Computed values

## reaction AlH(N(CH3)2)2* → AlH(N(CH3)2)* + N(CH3)2* on Al/Cu-terminated θ-CuAl2(101)
RPBE//rev-vdW-DF2 results
remark: this method puts whole depositions too far uphill
reaction energy (each species adsorbed separately): -0.01 eV

## 4H-SiC (space group P63mc), interstitial As, 4H polytype, charge +5, no free-carrier scattering, 1e20 defects/cm³, 300 K, relaxation-time approximation
HSE06 (partly with r2SCAN force constants) + T-matrix and Boltzmann transport results
remark: the same calculation in r2SCAN missed its lab check on dopants that give free carriers; the defect's scattering is probably a little low; from a small supercell, whose images affect the defect strongly
phonon frequency (below which 50% of the heat is carried): 2.4 THz
phonon mean free path (below which 50% of the heat is carried): 1800 nm

## Si–Si bond rupture in aqueous medium with F⁻ as the etching species (silicon represented by the cluster SiH(SiH₃)₂–SiH₃), associative attack at 1 molar etchant, with 4 more water molecules included explicitly
ωB97M-V/C-PCM//B3LYP-D4 results
remark: this method missed its lab check; no saddle was found, so a constrained structure stands in for it
Gibbs energy of the second transition state relative to the separated reactants (Si-Si breaks, 25 °C): 98.9 kJ/mol
Gibbs energy of the third transition state relative to the separated reactants (Si-O forms, 25 °C): 103.7 kJ/mol

## gaseous Cr(CO)4(N2), name: tetracarbonyl(dinitrogen)chromium
binary-encounter-Bethe (BEB) theory on Hartree-Fock orbitals with an ωB97M-V threshold results
remark: not checked against measurements; its ionization threshold is unsure
peak total electron-impact ionization cross section: 16.4 Å²
electron energy at the peak of the ionization cross section: 100 eV